Simulation summary

crystal	space group	case	theory	remark	activation energy of sodium self-diffusion with 2% vacancies on the sodium sublattice from molecular dynamics with a DFT-corrected interatomic potential [eV]
Cl9Er2Na3	R32	element: Na, temperature: 600, vacancies: 2	PET-OMat corrected by r2SCAN, by classical dynamics	the mean slope of a curved Arrhenius plot	0.99